Simulation summary

Q: What does r²SCAN+rVV10//rev-vdW-DF2 give for the reaction ring-C6* → chain-C6* on Si-terminated tetragonal WSi2(112) (chain-C6: a chain of bare carbon atoms, ring-C6: a ring of bare carbon atoms) (remark: not checked against measurements; the surface itself rearranges; a pose that displaces a surface atom is lower)?
A: The ΔE_rxn (species adsorbed separately) is -1.98 eV.

Task: estimate the r²SCAN+rVV10 result for a substrate-free (010) film of beta-Ga2O3 (C2/m) made up of 10 cationic layers (orientation given for a 12.2 × 3.0 × 5.8 Å bulk cell, each surface carrying 7 adsorbed H2O per 69 Å²) (remark: not checked against measurements).
Answer: energy relative to the bulk β (C2/m) phase and free H2O at 0 K -109.5 meV per cation

Q: What does PBEsol on rescaled r²SCAN geometries give for an isolated [100] nanowire with a diameter of 0.76 nm, made of orthorhombic TiSi (Pnma) (20-atom Ti10Si10 repeat unit) (remark: functionals differ widely on its moments)?
A: The calculated band gap energy E_g is 0.08 eV.

Task: estimate the RPBE//rev-vdW-DF2 result for the reaction Al(C2H5)3Cl* + Rh(CO)2* → Al(C2H5)2Cl* + Rh(C2H5)(CO)2* on Al/Rh-terminated RhAl(110) (remark: only an estimate, as no saddle converged).
Answer: barrier height from the separately adsorbed reactants 0.55 eV

Q: What does PBE0-D3(BJ)//ωB97X-D3(BJ) give for the gas-phase dissociative ionization e⁻ + SiH3(Me-amd) → SiH3 + Me-amd⁺ (rearranged) + 2 e⁻ (Me-amd: N,N'-dimethylacetamidinato) (remark: not checked against measurements)?
A: The thermochemical threshold at 0 K is 11.92 eV.

Task: estimate the PBEsol ΔSCF on r²SCAN+rVV10 geometries result for a Mo atom (in C12H31MoN4; bonded to 4 N, and to O of the surface) of reacted Mo(NtBu)2(NMe2)2 (turned into C12H31MoN4 (with H from the slab, on O)) on OH-terminated amorphous SiO2 (4.1 OH nm⁻²) (surface coverage 0.34 nm⁻²) (remark: not checked against measurements; one small patch, and a learned potential made the glass; the surface is metastable, as it has a lower form; other products may be lower; less sure for a transition metal in a compound).
Answer: core-level Mo 3d5/2 binding-energy shift (relative to Mo bonded to 4 N in gaseous Mo(NtBu)2(NMe2)2) 0.57 eV

Q: What does transition-state theory on r²SCAN+rVV10 give for the reaction Ge-H* + SiHCl3 → Ge-Cl* + SiH2Cl2 on Si0.5Ge0.5(100)-(2×1) slab with one H adsorbed on each atom of the surface dimers (lateral cell area 1.22 nm², under 10 Pa of gas) (remark: this method missed its lab check on sticking probabilities; one random arrangement of the alloy)?
A: The log10 of the site-normalized net reaction rate in s⁻¹ at 150 °C, with competing channels neglected is -13.6, the log10 of the site-normalized net reaction rate in s⁻¹ at 250 °C, with competing channels neglected is -10.9, the log10 of the site-normalized net reaction rate in s⁻¹ at 350 °C, with competing channels neglected is -9.1 and the log10 of the site-normalized net reaction rate in s⁻¹ at 450 °C, with competing channels neglected is -7.7.

Q: What does transition-state theory on RPBE//r²SCAN+rVV10 give for the reaction AsH3(g) + H* → AsH2* + H2(g) (exchange with a surface group; the molecule's H atom bonds to the surface group's H atom, and the rest of the molecule stays on the surface) at a surface P atom on H-terminated InP(001)-(2×2) (one hydrogen bonded to each dimer, in-plane cell area 1.39 nm²) (remark: not checked against measurements)?
A: The log10 of the rate in s⁻¹ per unoccupied site for gas-phase reactant at 1 Torr crossing the barrier at 400 °C is -9.2, the log10 of the rate in s⁻¹ per unoccupied site for gas-phase reactant at 1 Torr crossing the barrier at 550 °C is -7.1 and the log10 of the rate in s⁻¹ per unoccupied site for gas-phase reactant at 1 Torr crossing the barrier at 700 °C is -5.5.